Simulation summary

With rev-vdW-DF2, we obtain for an ordered monolayer of the alcohol C12H26O (R-OH → RO* + ½ H2, R = dodecyl) on uncoated TiN(100) substrate (remark: this kind of calculation missed its lab check) a surface coverage that minimizes the energy per molecule (out of 3.2, 3.74 and 4.48) of 3.74 molecules/nm².
With r2SCAN+rVV10 on rev-vdW-DF2 geometries, we obtain for an ordered monolayer of the carboxylic acid C5H10O2 (R-COOH → RCOO* + H*, R = butyl, H* on a surface anion) on bare GeO$_{2}$(110) in the rutile structure (remark: this kind of calculation missed its lab check; sensitive to the slab's thickness; at one density or more, protons moved, so the layer isn't quite the equation's product) a surface coverage that minimizes the energy per molecule (out of 2.8, 3.74 and 4.2) of 2.80 molecules/nm².
Calculations on an ordered monolayer of the sulfonic acid C8H18O3S (R-SO3H → RSO3* + ½ H2, R = octyl) on uncoated RuAl(110) substrate with rev-vdW-DF2 (remark: this kind of calculation missed its lab check; r2SCAN+rVV10's magnetism here may be an artefact) yield a coverage Γ with the lowest energy per adsorbed molecule (3.19 or 3.99) of 3.99 molecules/nm².
Calculations on an ordered monolayer of the thiol C11H24OS (R-SH → RS* + ½ H2, R = 11-hydroxyundecyl) on bare Ir(111) with rev-vdW-DF2 (remark: this kind of calculation missed its lab check) yield a surface coverage that minimizes the energy per molecule (out of 3.93, 4.49 and 5.24) of 3.93 molecules/nm².
With r2SCAN+rVV10 on rev-vdW-DF2 geometries, we obtain for an ordered monolayer of the thiol C12H26S (R-SH → RS* + H*, R = dodecyl, H* on a surface anion) on bare hexagonal La2O3(0001) (remark: this kind of calculation missed its lab check; at one density or more, includes a rearrangement of the surface) a surface coverage that minimizes the energy per molecule (out of 2.99, 3.74 and 4.99) of 3.74 molecules/nm².
With r2SCAN+rVV10 on rev-vdW-DF2 geometries, we obtain for an ordered monolayer of the amine C10H6F17N (R-NH2 → RNH2*, R = 1H,1H,2H,2H-perfluorodecyl) on bare rutile SnO2(110) (remark: this kind of calculation missed its lab check; sensitive to the slab's thickness) a surface coverage that minimizes the energy per molecule (out of 1.86, 2.33 and 3.11) of 2.33 molecules/nm².
Calculations on an ordered monolayer of the carboxylic acid C12H25NO2 (R-COOH → RCOO* + H*, R = 11-aminoundecyl, H* on a surface anion) on clean anatase TiO$_{2}$(101) surface with rev-vdW-DF2 (remark: this kind of calculation missed its lab check) yield a surface coverage that minimizes the energy per molecule (out of 2.58, 3.45 and 5.17) of 3.45 molecules/nm².
With rev-vdW-DF2, we obtain for an ordered monolayer of the carboxylic acid C9H18O2 (R-COOH → RCOO* + ½ H2, R = octyl) on bare Pt(111) surface (remark: this kind of calculation missed its lab check) a surface coverage that minimizes the energy per molecule (out of 3.75, 4.28 and 5) of 4.28 molecules/nm².
With r2SCAN+rVV10 on rev-vdW-DF2 geometries, we obtain for an ordered monolayer of the phosphonic acid C4H11O3P (R-PO(OH)2 → RPO3H* + H*, R = butyl, H* on a surface anion) on uncoated AlN(10$\bar{1}$0) substrate (remark: this kind of calculation missed its lab check; at one density or more, protons moved, so the layer isn't quite the equation's product; at one density or more, the molecules pull a cation off the surface, and may etch it) a surface coverage that minimizes the energy per molecule (out of 2.59, 3.24 and 4.32) of 3.24 molecules/nm².
Calculations on an ordered monolayer of the alkene C8H8 (Si-H* + R-CH=CH2 → Si-CH2CH2R*, R = phenyl) on Si(110), with one H on each top Si atom with rev-vdW-DF2 (remark: this kind of calculation missed its lab check) yield a coverage Γ with the lowest energy per adsorbed molecule (3.19 or 4.79) of 4.79 molecules/nm².
Calculations on an ordered monolayer of the amine C6H7N (R-NH2 → RNH2*, R = phenyl) on bare tetragonal SrTiO3(001), SrO-ended with rev-vdW-DF2 (remark: this kind of calculation missed its lab check; at one density or more, protons moved, so the layer isn't quite the equation's product) yield a surface coverage that minimizes the energy per molecule (out of 2.2, 3.3 and 4.95) of 2.20 molecules/nm².
With rev-vdW-DF2, we obtain for an ordered monolayer of the aminosilane C10H16F9NSi (O-H* + R-SiMe2(NMe2) → O-SiMe2R* + HNMe2, R = 1H,1H,2H,2H-perfluorohexyl) on α-quartz SiO2(0001) with 9.7 geminal silanols per nm² (remark: this kind of calculation missed its lab check) a surface coverage that minimizes the energy per molecule (out of 1.95, 2.44 and 3.25) of 1.95 molecules/nm².